Computed values

- rhombohedral Al3Pt2 (R-3m): optB88-vdW theoretical band gap 0.0 eV
- cubic Al3GaAs4 (P-43m), -1.5% biaxial strain parallel to (001): r2SCAN meta-GGA density 4.160 g/cm³, mean distance to the nearest neighbour 2.443 Å, shortest distance from Ga to its first shell of neighbours 2.449 Å, longest distance from Ga to its first shell of neighbours 2.449 Å, strain normal to the (001) plane 1.392 %